Calculated properties

Task: estimate the r²SCAN molecular dynamics result for the recoil ejection of F from the surface of aminated monoclinic HfO2(001), with 3.8 bridging NH2 and 3.8 bridging OH per nm², then modified (added HF: 5.7 per nm²) (kick along the outward normal to the F atom, which has 1 F-Hf bond to the surface and lies 2.32 Å below the highest atom, 1.06 nm² cell at 0 K, one trajectory after a recoil of 8.616 eV) (remark: the fragment may still share charge with the slab where its flight was stopped).
Answer: F_restoring on F at t = 5.87 fs 2.48 eV/Å, F_restoring on F at t = 12.2 fs 2.00 eV/Å, F_restoring on F at t = 17.88 fs 1.22 eV/Å, F_restoring on F at t = 25.07 fs 0.81 eV/Å, F_restoring on F at t = 31.29 fs 0.71 eV/Å and F_restoring on F at t = 39.08 fs 0.76 eV/Å